Calculated properties

Sr4TeS3 (Pm-3m)
functional: DFT (r2SCAN)
volume: 30 Å^3/atom